Within DFT-r2SCAN, the (201) surface of Ca2Ni3O8 in C2/m (no spin) is found to have a surface energy of 1.6 J/m2.
BiScO₄ in P2/c, monoclinic was studied in r2SCAN+rVV10, where its mean electron mass equals 0.44 m_e.
Within r2SCAN+rVV10, InRe₄C₁₄O₁₄I₃ in P-1, triclinic is found to have a shear modulus of 3 GPa and a Young's modulus of 7 GPa.
Sn substituting for As in Ga₇AlAs₈ in F-43m, cubic was studied in r2SCAN, against HSE06's band edges, where its defect's acceptor level, above the valence-band top equals 0.30 eV and its defect's deepest level, from the nearer band edge equals 0.30 eV.